First-principles data

Within DFT-PBEsol, Co1 Pb1 Rh2 (I4/mmm, tetragonal) (+3% shear strain between [001] and [100]) is found to have a net moment of 0.56 μB per atom.